Computed values

The reaction [CH2O3S]H* + RuO4 → [CH2O3S]ORuO2(OH)* at a full inhibitor layer of methanesulfonic acid (bound by MeSO3H + OH* → CH3SO3* + H2O; 3.4 per nm²), less one molecule per cell, on amorphous SiO<sub>2</sub> with 4.1 OH/nm² (1.45 nm² cell) was studied in optB88-vdW//r2SCAN+rVV10 (remark: not checked against measurements; an unconfirmed saddle; one patch of a glass that a learned potential made; the slab has a lower form), where its transition-state energy referenced to the reactants at infinite separation equals 0.85 eV and its activation energy from the adsorbed state equals 1.52 eV.